First-principles data

- diamond cubic Si (Fd-3m), H on Si's site: HSE06 (remark: this method missed its lab check) (0/-1) CTL above the VBM 0.81 eV, (0/-1) CTL below the CBM 0.33 eV; vs measured: Si (Fd-3m): defect level below the conduction band = 0.6 eV (for H, acceptor (0/-), isolated atomic hydrogen)
- reaction of H2O with Si(OH)(OSiH3)(NHSiH3)2 in water to give SiH3(NH2) and Si(OH)2(OSiH3)(NHSiH3), undissociated species, c = 1 mol/L, pure H2O as implicit solvent only: r2SCAN-D4/SMD//B3LYP-D4 (remark: checked against only a few measurements) Gibbs free energy change for the reaction at 25 °C -39.4 kJ mol⁻¹
- aqueous equilibrium [Ag(CN)(H2O)2] + CN⁻ ⇌ [Ag(CN)2]⁻ + 2 H2O, ligand, in any protonation state: cyanide: PBE0-D3(BJ)/SMD//B3LYP-D4 with no outer waters (remark: the same calculation in ωB97M-V/SMD missed its lab check; the method's mean absolute error on like measurements is 8.8 log units) lg K for complex formation at 25 °C 18.5
- Ir(111), with a quarter layer of O in fcc hollows (2×2), Br atom (bonded to H, and to Ir of the surface; donating an H bond to O) of intact adsorbed HBr, coverage 0.98 per nm²: RPBE ΔSCF on r2SCAN+rVV10 geometries (remark: not checked against measurements; at best metastable, as a reacted form is lower) Br 3d5/2 binding energy shift relative to Br bonded to H in gas-phase HBr (work function of the adsorbate-free surface added) -1.60 eV
- reaction Rh(acac)(CO)2* → Rh(acac)(CO)* + CO* on Rh(211), acac: acetylacetonate: RPBE//rev-vdW-DF2 energy barrier for the surface reaction from the adsorbed initial state 0.07 eV, transition-state level on the energy profile, with the gas-phase reactant as zero -1.61 eV
- Si–N bond rupture upon HF attack on the silicon nitride model compound SiF3-NH2 in aqueous media, 3 extra explicit H2O, [etchant] = 1 M, associative pathway: DLPNO-CCSD(T)/CBS//B3LYP-D4 plus ωB97M-V/SMD solvation (remark: this method missed its lab check; ωB97M-V's Si-N barriers are far below those from measured etch rates) overall free-energy barrier ΔG‡ (25 °C, largest climb from the reactants or any earlier minimum) 78.0 kJ mol⁻¹, log10(k_Eyring/s⁻¹) per bond at 25 °C with 1 mol/L etchant -0.9
- neutral He atom interacting with a neutral Mo atom in vacuum, molybdenum projectile, helium target at rest, energies in the laboratory system, classical scattering by the repulsive branch of the lowest state identified: scalar-relativistic r2SCAN (remark: not checked against measurements) nuclear stopping power per unit atomic number density at 2497 eV 310 eV Å², nuclear stopping power per unit atomic number density at 7492 eV 468 eV Å², nuclear stopping power per unit atomic number density at 24972 eV 624 eV Å², nuclear stopping power per unit atomic number density at 74916 eV 648 eV Å²
- HfF4(100), reaction Hf* + 4 F* + CO(g) → Hf vacancy + HfF4(CO)(g) at a top Hf atom (originally bonded to 6 F), lateral cell area of 1.52 nm²: ωB97M-V//r2SCAN+rVV10 (remark: not checked against measurements) ΔE_overall per atom removed 3.37 eV